Computed values

r²SCAN run on AuPSi (R3m) finished: formation enthalpy = -0.24 eV/atom
r²SCAN run on FeNb4P (P4/nbm) finished: formation enthalpy = -0.51 eV/atom
AFQMC on cohesion (with the RPA's size correction) run on CGa3N3Si (Pm) finished: cohesive energy from auxiliary-field quantum Monte Carlo = 5.09 eV/atom, ratio of the correlation contribution to the total cohesive energy = 41 %
r²SCAN run on NaNbO2 (P63/mmc) finished: volumetric mass density = 5.64 g/cm^3, energy above the lowest-energy combination of other phases = -88 meV/atom, crystal binding energy relative to isolated atoms = 5.76 eV/atom
HSE06 run on Br8Ca3Cs2 (C2/m) finished: calculated energy band gap = 5.68 eV
r2SCAN+U run on As2FeO6 (P-31m) finished: bulk modulus K = 163 GPa
HSEsol run on O4Ti2V (Imma) finished: formation enthalpy = -2.92 eV/atom
r²SCAN run on O6ReSr2Zn (I4/m) finished: volumetric mass density = 7.00 g/cm^3, energy above the lowest-energy combination of other phases = 17 meV/atom, crystal binding energy relative to isolated atoms = 5.34 eV/atom, DOS at the Fermi level = 0.21 per eV per atom
r²SCAN run on NaBiO2 (C2/c), (110) surface finished: surface energy σ = 0.37 J/m^2
r²SCAN run on AsBr5Ca4 (C2/m) finished: formation enthalpy = -2.13 eV/atom
r²SCAN run on Fe5B3 (I4/mcm) finished: shear modulus G = 150 GPa, Young's modulus = 369 GPa
r²SCAN run on NbO4Tl (P2/c) finished: volumetric mass density = 7.80 g/cm^3, energy above the lowest-energy combination of other phases = -28 meV/atom, crystal binding energy relative to isolated atoms = 5.35 eV/atom
r2SCAN+U run on Ca2FeIrO6 (P21/c) finished: maximum on-site magnetic moment = 3.91 Bohr magnetons, saturation magnetization = 0.00 T, energy of the lowest non-ferromagnetic order relative to the ferromagnetic state = -6 meV per magnetic atom
HSE06 run on BeMgSe2 (I-42d) finished: calculated energy band gap = 3.62 eV
r2SCAN+rVV10 run on SrCa2N2 (P-3m1) finished: bulk modulus K = 72 GPa
r2SCAN with spin-orbit coupling, self-consistent run on L10 CoPd finished: magnetic anisotropy energy density K calculated self-consistently with r²SCAN = 0.99 MJ/m³, self-consistent r2SCAN magnetic anisotropy energy per magnetic atom = 0.163 meV